Simulation summary

Calculations on the Ta-Mn-Pt compound TaMnPt2 (I4/mmm) with HISS yield a N(E) within ~0.4 eV of EF of 0.351 states/eV per atom, a near-EF spin polarization of -36.28 % and a highest spin magnetic moment among all atomic sites of 4.101 μB.

With DFT-PBEsol, we obtain for the point defect Na_Li in lithium copper arsenide Li2CuAs (P-3m1) (1 in 36) a N(E) within ~0.4 eV of EF of 0.079 states/eV per atom.